Computed values

We ran r2SCAN+rVV10 on RhHg₂AgF₈ (P2/m) and found that its formation energy relative to the convex hull is 38 meV per atom, its cohesive energy of the solid is 3.07 eV/atom, its density ρ is 7.82 g/cm^3 and its ΔEf with SOC is -1.597 eV/atom. When PaCs₂S₃ (C2/m) is calculated with r2SCAN+rVV10, the formation energy relative to the convex hull is 0.0 meV per atom, the cohesive energy of the solid is 4.69 eV/atom, the density ρ is 4.99 g/cm^3 and the ΔEf with SOC is -1.746 eV/atom.